{"compound": "Nd2Cu2Cd", "space_group": "Cmmm", "method": "r2SCAN", "absorption of a small sphere in water (400 to 700 nm) [μm²/μm³]": 24, "absorption of a small sphere in water (700 to 1350 nm) [μm²/μm³]": 5.3}
{"compound": "AlIn4AgSe8", "space_group": "P-42m", "method": "r2SCAN+rVV10", "hole mass (in the ab plane) [m_e]": 0.89, "hole mass (along c) [m_e]": 36}
{"compound": "TiCr4Te8", "space_group": "P-3m1", "method": "HSE06", "calculated band gap [eV]": 0.00}
{"compound": "Co3Mn4Sc2C3", "space_group": "C2/c", "method": "r2SCAN", "mean Bader basin volume (Sc) [Å³]": 9.9, "mean Bader basin volume (Mn) [Å³]": 10.1, "mean Bader basin volume (Co) [Å³]": 15.6, "mean Bader basin volume (C) [Å³]": 10.3}